With hybrid DFT (HSE06), we obtain for InMn3C [No. 221] a calculated bandgap energy of 0.00 eV.

Calculations on WO3 [Pbcn] (+1% uniaxial strain along [100], other dimensions held) with hybrid DFT (HSE06) yield a calculated bandgap energy of 2.81 eV. In experiments on unstrained WO3 (monoclinic), the band gap is 2.6 eV (approximate value).

With DFT-PBEsol, we obtain for Cd2SiS4 [No. 121] a calculated bandgap energy of 2.11 eV.

With hybrid DFT (HSE06), we obtain for Al6InMgBa2 [No. 21] a calculated bandgap energy of 0.00 eV.

Calculations on Au4LiY [No. 160] (lattice parameters set to YPdAu4 values) with SCAN yield a calculated bandgap energy of 0.00 eV.

With evGW0@r²SCAN, we obtain for CaAg2GeS4 [I222] (+1.5% uniaxial strain along [100]) a calculated bandgap energy of 1.43 eV.

With HISS, we obtain for IrCoF6 [No. 148] (pressurized to 3 GPa) (remark: doubtful) a calculated bandgap energy of 2.92 eV.

With revTPSS, we obtain for Cu3Al [I4/mmm] a calculated bandgap energy of 0.00 eV.

With DD-PBE0, we obtain for gallium niobate (GaNbO4) [No. 12] (+1.5% biaxial strain parallel to (001), zero out-of-plane strain) a calculated bandgap energy of 5.68 eV.

With MS1, we obtain for CuPtLa2 [No. 38] a calculated bandgap energy of 0.00 eV.

Calculations on Pt3Sr2Ge [No. 166] with hybrid DFT (HSE06) yield a calculated bandgap energy of 0.00 eV.

With OFR2, we obtain for B2 GaCo (+6.75% [001]/[110] shear strain) a calculated bandgap energy of 0.00 eV.

Calculations on Ti3AlB4 [Pmmm] with DFT (LDA) yield a calculated bandgap energy of 0.00 eV.

Calculations on BiHgOSe [No. 5] with TM (remark: doubtful) yield a calculated bandgap energy of 0.67 eV.

Calculations on Ta2Nb2Pt [Cm] (+1.2% uniaxial strain along [010]) with DFT (r2SCAN) yield a calculated bandgap energy of 0.00 eV.

With CAM-B3LYP, we obtain for NaFrSe [No. 129] a calculated bandgap energy of 5.11 eV.

Calculations on titanium monosulfide (TiS) [No. 187] (+1.5% [1-100]/[0001] shear strain) with r²SCAN-L yield a calculated bandgap energy of 0.00 eV.

Calculations on AuK5Cl4 [No. 12] with hybrid DFT (HSE06) yield a calculated bandgap energy of 3.95 eV.

Calculations on Sc2Ba2O5 [No. 123] (pressurized to 6 GPa) with DD-PBE0 yield a calculated bandgap energy of 3.64 eV.

Calculations on hafnium silicate (HfSiO4) [No. 141] (+2% equibiaxial strain in (100)) with RS-DDH yield a calculated bandgap energy of 7.92 eV. When unstrained HfSiO4 (amorphous) is measured, the band gap is 6.0 eV.

With DFT-PBEsol, we obtain for cesium niobate (CsNbO3) [No. 160] a calculated bandgap energy of 2.96 eV.

Calculations on InGaPBi [No. 9] with hybrid DFT (HSE06) yield a calculated bandgap energy of 0.00 eV.

Calculations on Sn3Pb3SeS5 [No. 8] (+1.5% equibiaxial strain in (100)) with hybrid DFT (HSE06) yield a calculated bandgap energy of 0.97 eV.

Calculations on Lu2LiO3H [No. 71] with PBEsol+U yield a calculated bandgap energy of 1.89 eV.

Calculations on TiMo6 [R-3m] with hybrid DFT (HSE06) yield a calculated bandgap energy of 0.00 eV.

Calculations on cubic distrontium silicide (-0.8% equibiaxial strain in (001)) with GAM yield a calculated bandgap energy of 0.26 eV.

With hybrid DFT (HSE06), we obtain for V2AlC MAX phase [P63/mmc] (+1.5% uniaxial strain along [1-100]) a calculated bandgap energy of 0.00 eV. Experiment gives unstrained V2AlC (MAX phase, P63/mmc) a band gap of 0 eV (a metal, no gap).

Calculations on SnCd2Se2Te [No. 12] with hybrid DFT (HSE06) yield a calculated bandgap energy of 0.00 eV.

With hybrid DFT (HSE06), we obtain for NbSi [No. 62] a calculated bandgap energy of 0.00 eV.

Calculations on Cu4As [No. 87] (uniaxial strain ε = -1.2% along [110]) with hybrid DFT (HSE06) yield a calculated bandgap energy of 0.00 eV.

Calculations on PbZrP2O8 [P-3m1] (on the lattice of BaZrP2O8) with hybrid DFT (HSE06) yield a calculated bandgap energy of 5.47 eV.

Calculations on Sc4Cu3 [R-3m] (on the lattice of Sc4Ir3) with DFT (LDA) yield a calculated bandgap energy of 0.00 eV.